{"compound": "MnAl2O4 spinel", "space_group": "Fd-3m", "system": "neutral Mn vacancy, 56-atom cell", "method": "DFT-PBE", "remark": "doubtful: the moment doesn't fit the electron count, so bands are partly filled on this k-mesh", "net spin moment of the cell [μB]": 5.207, "largest spin moment on one atom [μB]": 3.744}
{"compound": "LaBi", "system": "(001) film, about 10 Å thick, with Lu for the outermost La", "method": "DFT-HSE06", "work function [eV]": 4.32}
{"compound": "W3GeSi5", "space_group": "#8", "system": "In-on-Si substitution (site 5 of 5), 1 in 15", "method": "DFT-r2SCAN", "remark": "doubtful: it includes the strain energy of another functional's geometry", "substitution energy [eV]": 2.28}
{"compound": "monoclinic ZrO2", "space_group": "P21/c", "system": "(001) surface, 5.3 Å film", "lab value": "ZrO2 (phase not stated): electron affinity = 2.5 eV", "method": "DFT-PBEsol", "remark": "doubtful: a label or description may not fit the structure that was computed", "electron affinity [eV]": 3.22}
{"compound": "ordered Ge0.75Si0.25", "space_group": "#187", "system": "neutral Si vacancy, 32-atom cell, Ge-rich", "method": "LAK", "defect formation energy [eV]": 2.96}
{"compound": "BeZnO2", "space_group": "#31", "system": "under -2% of biaxial strain in the (001) plane (on the ordered crystal's own axes)", "method": "DFT-PBE", "lattice constant a [Å]": 2.878, "lattice constant b [Å]": 5.294, "lattice constant c [Å]": 4.803}
{"compound": "KRb2AgCr2O8", "space_group": "#164", "method": "PBE+U", "remark": "doubtful: it includes the strain energy of another functional's geometry", "energy of mixing from K3AgCr2O8 and Rb3AgCr2O8 in the P-3m1 structure [meV/atom]": 8.753}
{"compound": "Ta2C", "system": "(10-10) film, about 11 Å thick, with Nb for the outermost Ta", "method": "DFT-PBEsol", "work function [eV]": 3.29}
{"compound": "MoGeSi", "space_group": "Cmcm", "system": "(001) surface, 7.0 Å film", "method": "DFT-PBE", "surface energy [J/m²]": 1.83}
{"compound": "MgAl2H8", "space_group": "P-3m1", "system": "sheet, 1 layer", "method": "SCAN", "remark": "doubtful: it includes the strain energy of another functional's geometry", "energy of formation [eV per atom]": -0.06}
{"compound": "K2NiF4-type Sr2MnO4", "system": "neutral Mn vacancy, 28-atom cell, from the pure elements", "method": "PW91", "remark": "doubtful: it includes the strain energy of another functional's geometry", "defect formation energy [eV]": 8.55}
{"compound": "Ga3AlIn2Sb6", "space_group": "Cm", "method": "DFT-PBEsol", "remark": "doubtful: the cell and its end members may not have kept one structure", "energy of mixing from GaAlSb2 and GaInSb2 in the Cm structure [meV/atom]": 5.207}
{"compound": "Ta2NbC3", "space_group": "#187", "system": "neutral Nb vacancy, 36-atom cell", "method": "DFT-r2SCAN", "density of states within about 0.4 eV of the Fermi level [states/eV per atom]": 0.296}
{"compound": "NiCuSe2S2", "space_group": "#10", "method": "DFT-PBEsol", "remark": "without LO-TO splitting", "top optical phonon [cm⁻¹]": 399}
{"compound": "In3PAsSb", "space_group": "#156", "method": "MACE-MPA-0 (machine-learned potential)", "elastic constant C44 [GPa]": 16.31, "Poisson's ratio (Hill average)": 0.329, "Vickers hardness (empirical estimate) [GPa]": 2.913}
{"compound": "TiSi2", "system": "(010) film, about 8 Å thick, with Ge for the outermost Si", "method": "AM05", "computed band gap [eV]": 0.00}